Calculated properties

YTi2N3 (I4/mmm, No. 139), +1% (001) biaxial strain; r²SCAN; out-of-plane strain normal to (001): -0.519 %
Fe3B (I-42m, No. 121), -1.5% (001) biaxial strain; GGA-PBEsol; out-of-plane strain normal to (001): 1.029 %
Mo2Ni (I4/mcm, No. 140), +1.6% (001) biaxial strain; r²SCAN; out-of-plane strain normal to (001): -1.518 %
Fe4CoGa5 (P4/mmm, No. 123), +2% (001) biaxial strain; GGA-PBEsol; out-of-plane strain normal to (001): -2.215 %
Hf3Ge2 (P4/mbm), -3.6% biaxial strain in the (001) plane; r²SCAN; out-of-plane strain normal to (001): 2.954 %
Al3Mo2Cu (P4/mmm, No. 123), +2% (001) biaxial strain; r²SCAN; out-of-plane strain normal to (001): -1.227 %
ordered Mg0.4Hg0.4Zn0.2Te (I-4m2, No. 119), -1% (001) biaxial strain; r²SCAN; out-of-plane strain normal to (001): 1.291 %
TiMn2Fe5 (I4/mmm, No. 139), -3% (001) biaxial strain; r²SCAN (remark: doubtful); out-of-plane strain normal to (001): 1.883 %
AgHg2GaTe4 (I-42m, No. 121), -2.25% (001) biaxial strain; r²SCAN; out-of-plane strain normal to (001): 2.986 %
Cd2InVAs4 (I-4), -0.75% biaxial strain in the (001) plane; r²SCAN; out-of-plane strain normal to (001): 1.054 %
ordered MgSn0.5Si0.5N2 (I-4, No. 82), -1.5% (001) biaxial strain; r²SCAN; out-of-plane strain normal to (001): 1.920 %
Fe2PdPtTe8 (C2/m, No. 12), +2% (001) biaxial strain; GGA-PBEsol; out-of-plane strain normal to (001): -1.494 %
ordered RhIn0.25Al0.75 (P4/mmm, No. 123), -1% (001) biaxial strain; r²SCAN; out-of-plane strain normal to (001): 1.737 %
anatase TiO2 (I4_1/amd, No. 141), -1% (001) biaxial strain; GGA-PBEsol; out-of-plane strain normal to (001): 1.614 %
Co3Al4 (I4/mmm, No. 139), +0.75% (001) biaxial strain; GGA-PBEsol; out-of-plane strain normal to (001): -0.859 %
Sc4FeAl3 (P4/mmm, No. 123), +1.6% (001) biaxial strain; r²SCAN; out-of-plane strain normal to (001): -2.111 %
Nb5Te2 (I4/mmm, No. 139), +1% (001) biaxial strain; r2SCAN+D3(BJ); out-of-plane strain normal to (001): -0.693 %
Sc3IrZn2 (I4/mmm, No. 139), +1% (001) biaxial strain; r²SCAN; out-of-plane strain normal to (001): -0.952 %
Ta8Co (I4/mmm, No. 139), -2% (001) biaxial strain; r²SCAN; out-of-plane strain normal to (001): 2.200 %
SrPd2SnP (I4mm, No. 107), -1.2% (001) biaxial strain; r²SCAN; out-of-plane strain normal to (001): 1.464 %
Sr2ZrPt3Sb4 (P-4m2), +2.4% biaxial strain in the (001) plane; r²SCAN; out-of-plane strain normal to (001): -2.804 %
FeIr8 (I4/mmm), +1% biaxial strain in the (001) plane; r²SCAN; out-of-plane strain normal to (001): -0.847 %
ordered In0.75Ga0.25As (I4/mmm, No. 139), -0.8% (001) biaxial strain; r²SCAN; out-of-plane strain normal to (001): 0.369 %
TiPt5P (P4/mmm, No. 123), +3% (001) biaxial strain; r²SCAN; out-of-plane strain normal to (001): -3.183 %